DFT results

Task: estimate the r2SCAN result for a (100) thin film of Pd₂SrP₄ (film thickness ~10 Å, plane indexed on the ordered lattice).
Answer: work function 4.50 eV

Q: What does r2SCAN give for the (110) surface of Y2Ni3 (space group Cmce) (8.8 Å film)?
A: The work function is 3.36 eV.

Q: What does r2SCAN+rVV10 give for the (112̄0) trigonal AgPdV₂S₄ surface (space group P3̄m1, no. 164) (thickness t = 7.8 Å) (remark: doubtful)?
A: The work function is 4.93 eV.

Task: estimate the BEEF-vdW result for a (100) thin film of Ni₅Pd₇ (about 11 Å thick, with gold in place of the outermost nickel).
Answer: work function 5.29 eV

Task: estimate the PBEsol result for a (001) thin film of GaInCa₃ (t_film ≈ 8 Å, surface ∥ parent {110}_tet).
Answer: work function 3.23 eV

Q: What does vdW-DF2 give for the (10-10) surface of PdNi5 (space group P-3m1) (8.8 Å film)?
A: The work function is 4.86 eV.

Task: estimate the PBEsol result for the (112̄0) rhombohedral AuPd₃Mg₄ surface (space group R3̄m, no. 166) (thickness t = 4.5 Å).
Answer: work function 3.84 eV

Q: What does HSE06 give for the (101̄0) hexagonal PdCa₃Ba surface (space group P6₃/mmc, no. 194) (thickness t = 14.1 Å)?
A: The work function is 2.49 eV.

Q: What does HSE06 give for the (001) cubic PtEuGe surface (space group P2₁3, no. 198) (thickness t = 6.5 Å) (remark: doubtful: the cells may differ in a second way, such as a distortion that only some of them made, so their differences needn't come from the stated change)?
A: The work function is 3.80 eV.

Task: estimate the r2SCAN result for a (101) thin film of Au₄Fe (approx. thickness: 8 Å, orientation: {551} (parent cubic basis), substitution: Ag for outermost Au).
Answer: work function 4.60 eV

Q: What does PBEsol+SOC give for a (0001) thin film of MnCr₂ (thickness ≈ 12 Å, indexed as {111} in the underlying cubic cell)?
A: The work function is 4.09 eV.

Q: What does LDA give for the (010) orthorhombic TiTe surface (space group Pnma, no. 62) (thickness t = 11.0 Å)?
A: The work function is 4.11 eV.

Task: estimate the r2SCAN result for the (112̄0) rhombohedral IrKS₂ surface (space group R3̄m, no. 166) (thickness t = 3.7 Å).
Answer: work function 2.76 eV

Q: What does PBEsol give for the (001) cubic Al₁₂Co surface (space group Im3̄, no. 204) (thickness t = 11.1 Å)?
A: The work function is 4.08 eV.

Q: What does BEEF-vdW give for the (110) monoclinic Ga₂I₃ surface (space group P2₁/c, no. 14) (thickness t = 10.2 Å) (remark: doubtful: a missing or small moment may come from starting with too little spin, or none)?
A: The work function is 5.14 eV.

Q: What does HISS give for the (001) orthorhombic Ru₆TaTi₅ surface (space group Immm, no. 71) (thickness t = 19.5 Å)?
A: The work function is 4.60 eV.

Task: estimate the vdW-DF-cx result for the (100) orthorhombic IrSr₂O₃ surface (space group Immm, no. 71) (thickness t = 7.3 Å).
Answer: work function 1.78 eV

Q: What does LDA give for a sheet of SnAsSe3 (space group R3m) (1 layer) (remark: doubtful)?
A: The work function is 5.08 eV.

Task: estimate the rMS-RPBEl result for a (001) thin film of MoTa₃ (approx. thickness: 11 Å, orientation: {332} (parent cubic basis), substitution: W for outermost Ta).
Answer: work function 4.14 eV

Q: What does r2SCAN give for the (100) orthorhombic Mn₃B₄ surface (space group Immm, no. 71) (thickness t = 5.8 Å) (remark: doubtful)?
A: The work function is 4.48 eV.

Task: estimate the r2SCAN result for the (010) surface of SrRh2Bi2 (space group P21/m) (4.7 Å film).
Answer: work function 3.39 eV

Q: What does PBEsol give for the (100) surface of NiAg2Cu4 (space group I4mm) (6.9 Å film) (remark: doubtful: the cells may differ in a second way, such as a distortion that only some of them made, so their differences needn't come from the stated change)?
A: The work function is 4.41 eV.

Q: What does r2SCAN+SOC give for the (110) orthorhombic Sn₃PdPt₂La₂Ca surface (space group Amm2, no. 38) (thickness t = 7.9 Å)?
A: The work function is 2.97 eV.

Task: estimate the LDA result for the (0001) hexagonal SnAg₃ surface (space group P6₃/mmc, no. 194) (thickness t = 9.5 Å) (remark: doubtful).
Answer: work function 4.69 eV

Q: What does PBEsol give for the (101̄0) trigonal AlCo₄W surface (space group P3̄m1, no. 164) (thickness t = 4.0 Å)?
A: The work function is 4.47 eV.

Task: estimate the r2SCAN result for the (100) tetragonal AlCuPd₂ surface (space group I4/mmm, no. 139) (thickness t = 8.0 Å).
Answer: work function 4.64 eV

Task: estimate the HSE06+D3(BJ) result for a 2D slab of monoclinic SnVZrSe₆ (space group Cm, no. 8) (2L) (remark: doubtful: the cells may be in different spin or electronic states, so their differences needn't come from the stated change).
Answer: work function 6.02 eV

Task: estimate the AM05 result for the (001) surface of FeAlGe (space group P4/nmm) (21.9 Å film).
Answer: work function 3.75 eV

Task: estimate the PBEsol result for a (010) thin film of Ni₃Co₂As₂ (approximately 11 Å thick, indexed in the ordered unit cell, with Fe on the outermost Co sites).
Answer: work function 4.16 eV

Task: estimate the r2SCAN result for a (100) thin film of AgPd₈Fe₂ (approximately 13 Å thick, indexed in the ordered unit cell, with Mn on the outermost Fe sites).
Answer: work function 4.25 eV

Task: estimate the PBEsol result for the (001) orthorhombic GaTi₂ surface (space group Cmcm, no. 63) (thickness t = 9.1 Å).
Answer: work function 4.40 eV

Q: What does HSE06 give for the (100) tetragonal GaPd₂Mn surface (space group I4/mmm, no. 139) (thickness t = 4.0 Å)?
A: The work function is 4.25 eV.